D022 hafnium trialuminide by RPBE → density of states within about 0.2 eV of the Fermi energy 0.326 states/eV per atom, mean Fermi speed 6.425 10⁵ m/s
tetragonal GaCuBSe4 [No. 82] by WC → density of states within about 0.2 eV of the Fermi energy 0.442 states/eV per atom
cubic TiZr3C4 [No. 221] by LDA → density of states within about 0.2 eV of the Fermi energy 0.146 states/eV per atom
CsCl-type nickel monoaluminide by PW91 → density of states within about 0.2 eV of the Fermi energy 0.395 states/eV per atom, mean Fermi speed 7.608 10⁵ m/s
tetragonal VZr2HfN4 [No. 99] by LDA → density of states within about 0.2 eV of the Fermi energy 0.549 states/eV per atom, DOS spin polarization near EF 32.84 %, maximum atom-resolved spin moment 1.247 Bohr magnetons
hexagonal RuWP2Br2 [No. 187] by PBEsol → density of states within about 0.2 eV of the Fermi energy 1.199 states/eV per atom
cubic AlSc [No. 227] by WC (remark: doubtful) → density of states within about 0.2 eV of the Fermi energy 1.250 states/eV per atom
trigonal SnReS2Se2 [No. 156] by LDA → density of states within about 0.2 eV of the Fermi energy 0.515 states/eV per atom, DOS spin polarization near EF 26.81 %, maximum atom-resolved spin moment 0.637 Bohr magnetons
VMn2SbSe5, 2D sheet by MS2 → density of states within about 0.2 eV of the Fermi energy 0.116 states/eV per atom, DOS spin polarization near EF 28.22 %, maximum atom-resolved spin moment 4.264 Bohr magnetons
monoclinic Ti2SiGe3 [No. 5] by WC → density of states within about 0.2 eV of the Fermi energy 0.367 states/eV per atom
cubic Pd3Mg3As4 [No. 215] by PBEsol (remark: doubtful) → density of states within about 0.2 eV of the Fermi energy 0.536 states/eV per atom
orthorhombic Ni3CoO4 [No. 65], +1% strain applied along the [001] axis by r2SCAN+rVV10 (remark: doubtful: the run may have ended in a false, metastable or unconverged electronic or spin state) → density of states within about 0.2 eV of the Fermi energy 0.398 states/eV per atom, DOS spin polarization near EF -99.68 %